Simulation summary

Within LDA, Cs2TiBrI2Cl3 (Cm) is found to have a harmonic mean of the directional hole effective masses of 0.504 m_0 and an E_mix (ref. Cs2TiBrI5 and Cs2TiBrCl5, both I4mm) of 19.02 meV per atom.
Within PBEsol, B1 chromium monocarbide is found to have a N(E) within ~0.4 eV of EF of 0.882 states/eV per atom, a spin polarisation in the vicinity of the Fermi level of 42.14 % and a largest on-site spin moment of 1.372 μ_B.
triclinic Al2As3In4P2Sb (P1, no. 1) was studied in PET-MAD-S 1.6 (machine-learned potential), where its B0 equals 60 GPa.
The B_C defect (site 3 of 3) in orthorhombic C5Nb2Si3 (Imm2, no. 44) (with 10% boron) was studied in PBEsol, where its N(E) within ~0.4 eV of EF equals 0.413 states/eV per atom.
Within revPBE, a slab model of the (001) surface of Al3Ru2 (~14 Å thick) (remark: doubtful) is found to have a N(E) within ~0.2 eV of EF of 0.204 states/eV per atom.
The (010) surface plane of orthorhombic B2FeNi (Amm2, no. 38) (film thickness 5.6 Å) was studied in LDA, where its magnetic moment per atom equals 0.19 μB per atom.
The (0001) surface of AuAg3 (P63/mmc) (9.6 Å film) was studied in PW91 (remark: doubtful), where its N(E) within ~0.2 eV of EF equals 0.205 states/eV per atom.
A 2D slab of tetragonal MgO4Sn3 (I4mm, no. 107) (1 layer thick) was studied in LDA (remark: doubtful), where its electron affinity equals 2.27 eV.
cubic O4Pt3Sr (Pm-3n, no. 223) was studied in r2SCAN (remark: doubtful: it includes the strain energy of another functional's geometry), where its enthalpy of formation equals -1.23 eV per atom.
Within PET-MAD-S 1.6+D3(BJ) (machine-learned potential), a 2D slab of rhombohedral In2SSe (R3m, no. 160) (1 layer thick) is found to have a cleavage energy of 0.30 J/m^2.
The N_i⁰ defect in rhombohedral C2NbTa (R-3m, no. 166) (28-atom cell, chemical potentials of the pure elements) was studied in PBE (remark: doubtful: it includes the strain energy of another functional's geometry), where its formation energy E_f equals 3.98 eV.
The Na_Ag⁰ defect (site 1 of 2) in tetragonal Ag3Na5O4 (I4/mmm, no. 139) (supercell size: 24 atoms) was studied in HSE06@PBE, where its calculated largest spacing between adjacent energy levels near the Fermi level equals 1.641 eV and its calculated occupied-unoccupied gap equals 1.641 eV.